Calculated properties

crystal	symmetry	method	remark	result
FeOs	Pm-3m	r2SCAN	-	net magnetization 0.00 μB/atom
SnRuCo₂Sc₁₂Si₂	Immm, #71	r2SCAN	-	volumetric mass density 4.26 g/cm^3; energy above the convex hull of competing phases -11 meV/atom; cohesive energy 4.78 eV/atom; density of states at the Fermi energy 0.41 per eV per atom
Al₇Pd₁₆Hf₆	Fm3̄m, #225	r2SCAN	-	formation energy from the elements -0.86 eV/atom
Y₄O₅Te	P3̄m1, #164	HSE06	-	calculated band-gap energy 1.42 eV
HgBaO₂	R3̄m, #166	HSE06	-	calculated minimum vertical gap between the valence and conduction bands 4.03 eV; bandgap calculated with spin–orbit coupling (SOC) 3.96 eV; volumetric mass density 6.42 g/cm^3; energy above the convex hull of competing phases -226 meV/atom
(303̄1) Sn₃Pt₂RhSr₃ surface	P6̄2m, #189	r2SCAN	-	surface energy γ 0.85 J/m^2
HgAgNb	Cmme, #67	r2SCAN	-	formation energy from the elements 0.11 eV/atom
Ag8InAl6MoF32	P-1	r²SCANh	-	volumetric mass density 5.16 g/cm^3; energy above the convex hull of competing phases 46 meV/atom
(211) Heusler MnRh₂Ge surface	Fm3̄m, #225	r2SCAN	-	E_vac − EF 4.22 eV
(101̄0) TaSc₂CO₂ surface	P6₃/mmc, #194	r2SCAN	-	E_vac − EF 3.04 eV
BiPdSb	P2₁3, #198	r2SCAN	with spin-orbit coupling	energy above the convex hull of competing phases 45 meV/atom
Ni3(BO3)2	Pnnm	r²SCAN+U	-	modulus of rigidity 83 GPa; E 213 GPa